Computed values

Crystal & Functional & Remark & Result \\
\hline
one Zr atom on free-standing pristine monolayer 1H-WS2 & rev-vdW-DF2 on r2SCAN+rVV10 geometries & not checked against measurements; assumes that the spin changes freely & trans-sheet penetration energy barrier measured from the as-landed position 3.48 eV \\
one Cu atom on free-standing monolayer 1H-WSe2 with one W vacancy & HSE06+rVV10 on r2SCAN+rVV10 geometries & not checked against measurements; assumes that the spin changes freely; leaving the opening costs more & out-of-plane diffusion barrier across the sheet from the top side, from the landing site 0.10 eV; permeation barrier through the sheet from the lower side, relative to the adsorption site where the atom lands 0.10 eV \\
one Pt atom on free-standing pristine monolayer 1H-MoSe2 & HSE06+rVV10 on r2SCAN+rVV10 geometries & not checked against measurements; the top is a crossing of two electronic states; assumes that the spin changes freely & trans-sheet penetration energy barrier measured from the as-landed position 2.04 eV \\
one chromium atom on an unsupported 1H-phase MoSe$_2$ monolayer with one selenium vacancy on the upper side & RPBE on r2SCAN+rVV10 geometries & not checked against measurements; assumes that the spin changes freely & out-of-plane diffusion barrier across the sheet from the top side, from the landing site 2.73 eV; permeation barrier through the sheet from the lower side, relative to the adsorption site where the atom lands 1.29 eV \\
single Ga atom on freestanding GaS monolayer with one S vacancy in the top S layer & r2SCAN+rVV10 & not checked against measurements & out-of-plane diffusion barrier across the sheet from the top side, from the landing site 2.47 eV; permeation barrier through the sheet from the lower side, relative to the adsorption site where the atom lands 2.20 eV; cross-layer diffusion barrier from the global-minimum site 2.71 eV \\
single Mg atom on freestanding 1T-HfSe$_2$ monolayer with one Se vacancy in the top Se layer & rev-vdW-DF2 on r2SCAN+rVV10 geometries & not checked against measurements; may not be converged & out-of-plane diffusion barrier across the sheet from the top side, from the landing site 2.38 eV; permeation barrier through the sheet from the lower side, relative to the adsorption site where the atom lands 1.62 eV \\
In single atom + V_S(top) + V_S(bottom), nearest pair, in free-standing 1T-ZrS$_2$ monolayer & HSE06+rVV10 on r2SCAN+rVV10 geometries & not checked against measurements; the empty opening is metastable; assumes that the spin changes freely & trans-sheet penetration energy barrier measured from the as-landed position 1.08 eV \\
single Pb adatom on a free-standing pristine 1T-SnS$_2$ monolayer & r2SCAN+rVV10 & not checked against measurements; may not be converged; the highest hop lies on one face, not in the crossing & trans-sheet penetration energy barrier measured from the as-landed position 1.96 eV \\
one Sr atom on free-standing graphene with a divacancy rebuilt as three pentagons and three heptagons & r2SCAN+rVV10 & not checked against measurements & trans-sheet penetration energy barrier measured from the as-landed position 9.84 eV \\
one V atom on free-standing monolayer InSe with one Se vacancy in the upper face & r2SCAN+rVV10 & not checked against measurements; a trap on the path costs more to leave; from below, a trap on the path costs more to leave; leaving the opening costs more & out-of-plane diffusion barrier across the sheet from the top side, from the landing site 0.69 eV; permeation barrier through the sheet from the lower side, relative to the adsorption site where the atom lands 0.36 eV \\
one titanium atom on an unsupported 1H-phase MoSe$_2$ monolayer with one selenium vacancy on the upper side & HSE06+rVV10 on r2SCAN+rVV10 geometries & not checked against measurements; from below, a trap on the path costs more to leave & out-of-plane diffusion barrier across the sheet from the top side, from the landing site 3.57 eV; permeation barrier through the sheet from the lower side, relative to the adsorption site where the atom lands 1.26 eV \\
Au adatom on free-standing 1L 1H-TaS$_2$ with one V_Ta point defect & rev-vdW-DF2 & not checked against measurements; a trap on the path costs more to leave; leaving the opening costs more & trans-sheet penetration energy barrier measured from the as-landed position 0.24 eV \\
one Na atom on free-standing monolayer h-BN with a single B vacancy, at 2% biaxial tension & RPBE on r2SCAN+rVV10 geometries & not checked against measurements; leaving the opening costs more & trans-sheet penetration energy barrier measured from the as-landed position 2.93 eV \\
single Cd atom on unsupported graphene with a six-carbon pore, one hexagon in size, whose 6 pore-edge atoms are substituted by O & r2SCAN+rVV10 & not checked against measurements & trans-sheet penetration energy barrier measured from the as-landed position 0.63 eV \\
isolated Ag atom on suspended defect-free graphene, strained 6% biaxially in tension & r2SCAN+rVV10 & not checked against measurements & trans-sheet penetration energy barrier measured from the as-landed position 8.26 eV \\
W adatom on a free-standing 1H-MoS$_2$ monolayer with two neighbouring V_S2 column vacancies, top and bottom S missing in each & HSE06+rVV10 on r2SCAN+rVV10 geometries & not checked against measurements; leaving the opening costs more & trans-sheet penetration energy barrier measured from the as-landed position 1.67 eV; cross-layer diffusion barrier from the global-minimum site 2.03 eV \\
W adatom on free-standing O-doped 1H-MoTe$_2$ monolayer (one upper-face Te replaced by O) & HSE06+rVV10 on r2SCAN+rVV10 geometries & not checked against measurements; the top is a crossing of two electronic states; assumes that the spin changes freely & out-of-plane diffusion barrier across the sheet from the top side, from the landing site 5.53 eV; permeation barrier through the sheet from the lower side, relative to the adsorption site where the atom lands 0.81 eV \\
isolated Mo atom on suspended single-layer h-BN containing a V_B, strained 2% biaxially in tension & r2SCAN+rVV10 & not checked against measurements; leaving the opening costs more & trans-sheet penetration energy barrier measured from the as-landed position 1.78 eV \\
one K adatom on free-standing monolayer 1H-MoS$_2$ with three vacant S columns around one ring & HSE06+rVV10 on r2SCAN+rVV10 geometries & not checked against measurements & trans-sheet penetration energy barrier measured from the as-landed position 4.66 eV \\
single Ga adatom on a free-standing pristine 1T-SnS$_2$ monolayer & rev-vdW-DF2 on r2SCAN+rVV10 geometries & not checked against measurements; a trap on the path costs more to leave & trans-sheet penetration energy barrier measured from the as-landed position 2.96 eV \\
one Sb atom on a free-standing pristine MoSe$_2$ monolayer with the trigonal prismatic 1H structure & RPBE on r2SCAN+rVV10 geometries & not checked against measurements; assumes that the spin changes freely & trans-sheet penetration energy barrier measured from the as-landed position 4.86 eV \\
single Bi adatom on a free-standing pristine 1T-SnS$_2$ monolayer & rev-vdW-DF2 on r2SCAN+rVV10 geometries & not checked against measurements & trans-sheet penetration energy barrier measured from the as-landed position 3.10 eV; cross-layer diffusion barrier from the global-minimum site 3.65 eV \\
one Cr atom on free-standing pristine monolayer GaSe & HSE06+rVV10 on r2SCAN+rVV10 geometries & not checked against measurements; a trap on the path costs more to leave & trans-sheet penetration energy barrier measured from the as-landed position 0.75 eV \\
lone iron atom on a free-standing one-layer h-BN membrane with a 21.8° pentagon/heptagon tilt grain boundary of the N-N bonded type & r2SCAN+rVV10 & not checked against measurements; a trap on the path costs more to leave; from below, a trap on the path costs more to leave & out-of-plane diffusion barrier across the sheet from the top side, from the landing site 0.81 eV; permeation barrier through the sheet from the lower side, relative to the adsorption site where the atom lands 0.86 eV \\
one Fe atom on free-standing graphene with a V$_1$ defect (single C vacancy) & r2SCAN+rVV10 & not checked against measurements; an electronic state is unsure; leaving the opening costs more & trans-sheet penetration energy barrier measured from the as-landed position 2.53 eV \\
Cu adatom on free-standing O-doped 1H-TaS$_2$ monolayer (one upper-face S replaced by O) & RPBE on rev-vdW-DF2 geometries & not checked against measurements & out-of-plane diffusion barrier across the sheet from the top side, from the landing site 2.58 eV; permeation barrier through the sheet from the lower side, relative to the adsorption site where the atom lands 3.01 eV \\
one Hf atom on free-standing graphene with a Stone-Wales defect & r2SCAN+rVV10 & not checked against measurements & trans-sheet penetration energy barrier measured from the as-landed position 3.32 eV \\
one strontium atom on an unsupported 1H-phase WS$_2$ monolayer with one sulfur vacancy on the upper side & HSE06+rVV10 on r2SCAN+rVV10 geometries & not checked against measurements; assumes that the spin changes freely & out-of-plane diffusion barrier across the sheet from the top side, from the landing site 10.15 eV; permeation barrier through the sheet from the lower side, relative to the adsorption site where the atom lands 8.52 eV \\
Co adatom on free-standing single-layer 1T-PtSe$_2$ with a V_Pt monovacancy & rev-vdW-DF2 on r2SCAN+rVV10 geometries & not checked against measurements; may not be converged; a trap on the path costs more to leave; from below, a trap on the path costs more to leave & out-of-plane diffusion barrier across the sheet from the top side, from the landing site 0.05 eV; permeation barrier through the sheet from the lower side, relative to the adsorption site where the atom lands 2.86 eV \\
single Mg atom on freestanding GaS monolayer with one S vacancy in the top S layer & r2SCAN+rVV10 & not checked against measurements; a trap on the path costs more to leave; from below, a trap on the path costs more to leave & out-of-plane diffusion barrier across the sheet from the top side, from the landing site 1.15 eV; permeation barrier through the sheet from the lower side, relative to the adsorption site where the atom lands 0.70 eV \\
one Zr atom on free-standing monolayer 1H-MoS2 with three empty S columns about one ring & r2SCAN+rVV10 & not checked against measurements; assumes that the spin changes freely; leaving the opening costs more & trans-sheet penetration energy barrier measured from the as-landed position 2.51 eV \\
one Co atom on free-standing pristine graphene, at 6% biaxial tension & HSE06+rVV10 on r2SCAN+rVV10 geometries & not checked against measurements & trans-sheet penetration energy barrier measured from the as-landed position 2.76 eV \\